Computed values

## vacuum-separated Hf0.5Zr0.5O2 (101) slab containing 8 cation planes and constructed from the non-centrosymmetric orthorhombic structure (space group Pca2_1), P_s along c, interleaved Hf and Zr atomic layers, double-sided H2O adsorption, 3 per side per 37 Å² cell
r2SCAN+rVV10 results
remark: not checked against measurements; it may have no barrier to the lower form; only metastable
mean metal–OH distance for OH bonded to 3 metal atoms at the positive polar face: 2.28 Å
mean net charge from Bader analysis of OH with 3 cation neighbours on the polarisation's positive face: -0.69 e
avg. H2O–cation bond length (H2O bound to 1 cation, positive polar face): 2.32 Å
mean Bader charge on H2O bonded to 1 cation at the positive polar face: -0.01 e

## vacuum-separated ZrO2 (110) slab containing 8 cation planes and constructed from the non-centrosymmetric orthorhombic structure (space group Pca2_1), polar c axis, coverage of 5 H2O per 37 Å² on each face
r2SCAN+rVV10 results
remark: not checked against measurements
average M–OH bond length for surface OH coordinated to 3 cations: 2.26 Å
mean Bader charge q_B of surface OH species shared by 3 metal centres: -0.69 e
average net Bader charge of surface H2O not coordinated to any cation: -0.01 e
average bond length d_avg between surface H2O and its 1 coordinating cation: 2.22 Å
⟨q_Bader⟩ of μ_1-H2O at the surface: -0.01 e